Simulation summary

Calculations on valence-band holes in CuIn₂PS₂ in I4̄m2 with HSE06 with spin–orbit coupling yield a S at carrier concentration 1e+18 cm⁻³ and T = 300 K of 517 μV K⁻¹, a S at carrier concentration 1e+19 cm⁻³ and T = 300 K of 326 μV K⁻¹, a S at carrier concentration 1e+20 cm⁻³ and T = 300 K of 173 μV K⁻¹ and a S at carrier concentration 1e+21 cm⁻³ and T = 300 K of 64 μV K⁻¹.
Calculations on valence-band holes in spinel ZnGa₂O₄ with r²SCAN with spin–orbit coupling yield a S at carrier concentration 1e+18 cm⁻³ and T = 300 K of 795 μV K⁻¹, a S at carrier concentration 1e+19 cm⁻³ and T = 300 K of 597 μV K⁻¹, a S at carrier concentration 1e+20 cm⁻³ and T = 300 K of 399 μV K⁻¹ and a S at carrier concentration 1e+21 cm⁻³ and T = 300 K of 203 μV K⁻¹.
With HSE06 with spin–orbit coupling, we obtain for conduction-band electrons in Ga₂TeSe₄ in I4/m a S at carrier concentration 1e+18 cm⁻³ and T = 300 K of -481 μV K⁻¹, a S at carrier concentration 1e+19 cm⁻³ and T = 300 K of -289 μV K⁻¹, a S at carrier concentration 1e+20 cm⁻³ and T = 300 K of -134 μV K⁻¹ and a S at carrier concentration 1e+21 cm⁻³ and T = 300 K of -53 μV K⁻¹.
With r²SCAN with spin–orbit coupling, we obtain for electrons in MgHfF6 in R-3 (remark: The electrons are so heavy that they may hop rather than move in bands, which the calculation assumes) a S at carrier concentration 1e+18 cm⁻³ and T = 300 K of -876 μV K⁻¹, a S at carrier concentration 1e+19 cm⁻³ and T = 300 K of -678 μV K⁻¹, a S at carrier concentration 1e+20 cm⁻³ and T = 300 K of -479 μV K⁻¹ and a S at carrier concentration 1e+21 cm⁻³ and T = 300 K of -280 μV K⁻¹.
Calculations on electrons in InN in F-43m with r²SCAN with spin–orbit coupling (remark: The undoped crystal's own electrons and holes change the coefficient by 10 μV/K or more up to 10¹⁸ per cm³ at 300 K, up to 10¹⁹ at 600 K and up to 10¹⁹ at 900 K, and the second set's often at heavier doping and lower temperature too. Those values hang on the gap, and on giving electrons and holes the same relaxation time. r2SCAN can close a real gap. HSE06 gives these bands a gap of 0.48 eV) yield a S at carrier concentration 1e+18 cm⁻³ and T = 300 K of -64 μV K⁻¹ and a S at carrier concentration 1e+19 cm⁻³ and T = 300 K of -42 μV K⁻¹.
Calculations on electrons in Sr2Ca2P2O in I4/mmm with r²SCAN with spin–orbit coupling yield a S at carrier concentration 1e+18 cm⁻³ and T = 300 K of -362 μV K⁻¹, a S at carrier concentration 1e+19 cm⁻³ and T = 300 K of -177 μV K⁻¹ and a S at carrier concentration 1e+20 cm⁻³ and T = 300 K of -53 μV K⁻¹.
Calculations on valence-band holes in C₆H₄Ag₂N₄ in P2₁/c with HSE06 with spin–orbit coupling yield a S at carrier concentration 1e+18 cm⁻³ and T = 300 K of 634 μV K⁻¹, a S at carrier concentration 1e+19 cm⁻³ and T = 300 K of 436 μV K⁻¹, a S at carrier concentration 1e+20 cm⁻³ and T = 300 K of 241 μV K⁻¹ and a S at carrier concentration 1e+21 cm⁻³ and T = 300 K of 79 μV K⁻¹.
With r²SCAN with spin–orbit coupling, we obtain for conduction-band electrons in Ca₅Si₂N₆ in C2/m a S at carrier concentration 1e+18 cm⁻³ and T = 300 K of -566 μV K⁻¹, a S at carrier concentration 1e+19 cm⁻³ and T = 300 K of -368 μV K⁻¹, a S at carrier concentration 1e+20 cm⁻³ and T = 300 K of -178 μV K⁻¹ and a S at carrier concentration 1e+21 cm⁻³ and T = 300 K of -48 μV K⁻¹.
Calculations on electrons in orthorhombic SrPbO3 in Pnma with HSE06 with spin–orbit coupling yield a S at carrier concentration 1e+18 cm⁻³ and T = 300 K of -390 μV K⁻¹, a S at carrier concentration 1e+19 cm⁻³ and T = 300 K of -200 μV K⁻¹ and a S at carrier concentration 1e+20 cm⁻³ and T = 300 K of -62 μV K⁻¹.
Calculations on valence-band holes in AgP₃Se₆ in C2 with HSE06 with spin–orbit coupling yield a S at carrier concentration 1e+18 cm⁻³ and T = 300 K of 442 μV K⁻¹, a S at carrier concentration 1e+19 cm⁻³ and T = 300 K of 249 μV K⁻¹, a S at carrier concentration 1e+20 cm⁻³ and T = 300 K of 96 μV K⁻¹ and a S at carrier concentration 1e+21 cm⁻³ and T = 300 K of 31 μV K⁻¹.
With r²SCAN with spin–orbit coupling, we obtain for valence-band holes in In₂TeS₂ in I4₁md a S at carrier concentration 1e+18 cm⁻³ and T = 300 K of 626 μV K⁻¹, a S at carrier concentration 1e+19 cm⁻³ and T = 300 K of 431 μV K⁻¹, a S at carrier concentration 1e+20 cm⁻³ and T = 300 K of 258 μV K⁻¹ and a S at carrier concentration 1e+21 cm⁻³ and T = 300 K of 111 μV K⁻¹.
With HSE06 with spin–orbit coupling, we obtain for valence-band holes in CuGeSiP₃ in Cm a S at carrier concentration 1e+18 cm⁻³ and T = 300 K of 509 μV K⁻¹, a S at carrier concentration 1e+19 cm⁻³ and T = 300 K of 313 μV K⁻¹, a S at carrier concentration 1e+20 cm⁻³ and T = 300 K of 128 μV K⁻¹ and a S at carrier concentration 1e+21 cm⁻³ and T = 300 K of 17 μV K⁻¹.